Simulation summary

(001) Rh1 Ti3 surface (space group Cmcm), 17.5 Å slab; rev-vdW-DF2; vacuum work function 4.36 eV
(110) Cu1 Pt1 Ta1 Zn1 surface (space group F-43m), 13.0 Å slab; r²SCAN+D3(BJ)-ATM+SOC; vacuum work function 4.65 eV
ScZrPtPd, (110) film, about 9 Å thick, with Ag for the outermost Pd; LDA; vacuum work function 3.47 eV
(110) Ag1 In1 La1 Sr1 surface (space group F-43m), 11.0 Å slab; HSE06; vacuum work function 2.95 eV
(100) Ir8 Pd1 surface (space group I4/mmm), 8.1 Å slab; MS1; vacuum work function 4.90 eV
YIr2P2, (100) film, about 8 Å thick (on the ordered crystal's own axes); HSE06; vacuum work function 4.27 eV
(110) Co4 Fe1 Ga5 surface (space group P4/mmm), 8.0 Å slab; PBEsol; vacuum work function 4.84 eV
TiNi2Al5 (space group I4/mmm), (100) surface, 7.8 Å film; HSE12s; vacuum work function 4.51 eV
(010) Ta1 Ti1 W2 surface (space group Imm2), 6.8 Å slab; LDA; vacuum work function 4.94 eV
(100) Ba1 In2 Pd1 Pt1 surface (space group P4/nmm), 7.1 Å slab; WC (remark: doubtful: the cells may differ in a second way, such as a distortion that only some of them made, so their differences needn't come from the stated change); vacuum work function 3.23 eV
Pd3AuCu (space group C2/c), (001) surface, 4.5 Å film; BLYP; vacuum work function 4.93 eV
Y2Pd2In, (100) film, about 8 Å thick, with Pt for the outermost Pd; PBEsol; vacuum work function 3.23 eV
SnSi3C (space group Imm2), (010) surface, 7.5 Å film; HSE06; vacuum work function 4.66 eV
Hf1 S2 Se2 Zr1, sulfur-site fluorine (F<sub>S</sub>) (next to 2 Hf and 1 Zr) in a sheet, on 1 of 12 sublattice sites; PBEsol (remark: doubtful); vacuum work function 5.07 eV
(110) Hf1 Pd1 Ta1 Ti1 surface (space group P4mm), 9.1 Å slab; r²SCAN+SOC; vacuum work function 4.16 eV
Bi4Sb2SeTe8, Si substituting for Sb in a sheet, 1 in 4; PBEsol; vacuum work function 4.90 eV